H/Si(110) at a coverage of one H on every top-layer Si atom, etch step (*Si)(*SiH)2SiCl + H2O(g) → (*Si)(*SiH)SiCl(OH) + *SiH2 (H2O breaking the Si-Si chain bond), in-plane cell area of 1.25 nm² by transition-state theory on rev-vdW-DF2//r2SCAN+rVV10 (remark: r2SCAN+rVV10 missed its lab check on barriers) -> log₁₀[r(1 Torr, 25 °C)/s⁻¹] for reaction from the gas phase (r per free site) -32.3, log₁₀[r(1 Torr, 250 °C)/s⁻¹] for reaction from the gas phase (r per free site) -17.4, log₁₀[r(1 Torr, 600 °C)/s⁻¹] for reaction from the gas phase (r per free site) -9.3, log10 of the rate constant in s⁻¹ for reaction from the adsorbed state at 25 °C -26.5, log10 of the rate constant in s⁻¹ for reaction from the adsorbed state at 250 °C -10.8
hydroxylated α-cristobalite SiO2(101) with 4.9 single silanols per nm², reaction O-SiH(NMe2)2* + N2O → O-Si(NMe2)2(OH)* + N2 (oxidant's insertion; following O-H* + SiH(NMe2)3 → O-SiH(NMe2)2* + HNMe2; the grafted Si is bonded to one O of the surface), surface supercell of 1.63 nm² by transition-state theory on rev-vdW-DF2//r2SCAN+rVV10 (remark: not checked against measurements) -> log10 of the gas-surface reaction rate in s⁻¹ per free site at a reactant gas pressure of 1 Torr and 100 °C -18.0, log10 of the gas-surface reaction rate in s⁻¹ per free site at a reactant gas pressure of 1 Torr and 200 °C -13.5, log10 of the gas-surface reaction rate in s⁻¹ per free site at a reactant gas pressure of 1 Torr and 300 °C -10.5, log10 of the gas-surface reaction rate in s⁻¹ per free site at a reactant gas pressure of 1 Torr and 400 °C -8.4, log10 of the rate constant in s⁻¹ from the adsorbed state at 100 °C -11.8, log10 of the rate constant in s⁻¹ from the adsorbed state at 200 °C -6.7
hydrogen-covered Si(001) with a (2×1) reconstruction, reaction SiH3CH3(g) + H* → SiH2CH3* + H2(g) (exchange with a surface group; the two bonds swap partners) at a surface Ge atom next to Ge, simulation cell of area 2.36 nm² by transition-state theory on HSE06-D3(BJ)//r2SCAN+rVV10 (remark: not checked against measurements) -> log10 of the pseudo-first-order rate constant (s⁻¹) for reaction of a free site with the gas at 1 Torr and 400 °C -9.9, log10 of the pseudo-first-order rate constant (s⁻¹) for reaction of a free site with the gas at 1 Torr and 600 °C -6.8, log10 of the pseudo-first-order rate constant (s⁻¹) for reaction of a free site with the gas at 1 Torr and 800 °C -4.8, log10 of the pseudo-first-order rate constant (s⁻¹) for reaction of a free site with the gas at 1 Torr and 1000 °C -3.4, log10 of the rate constant (s⁻¹) for reaction from the adsorbed state at 400 °C -2.2, log10 of the rate constant (s⁻¹) for reaction from the adsorbed state at 600 °C 1.3
pristine amorphous HfO2 surface, etch step CH3Cl(g) → CH3 (on 1 O) + Cl (on 1 Hf) (CH3Cl breaking its C-Cl bond), cell area 1.19 nm² by transition-state theory on HSE06-D3(BJ)//r2SCAN+rVV10 (remark: not checked against measurements; one patch of a glass that a learned potential made) -> log10 of the rate of passing over the activation barrier in s⁻¹ per available site, gas reactant at 1 Torr, 250 °C -3.1, log10 of the rate of passing over the activation barrier in s⁻¹ per available site, gas reactant at 1 Torr, 600 °C -1.0, log10 of the rate constant (s⁻¹) from the adsorbed state at 25 °C -12.7, log10 of the rate constant (s⁻¹) from the adsorbed state at 250 °C -1.9, log10 of the rate constant (s⁻¹) from the adsorbed state at 600 °C 3.8